GGA-PBEsol predicts that Sc2AlGaN4 [C2/m] (+2.4% biaxial strain in the (001) plane) has a ΔE vs. the undeformed cell of 12.38 meV per atom and a direction-averaged in-plane stress σip (positive for tension) of 7.673 GPa.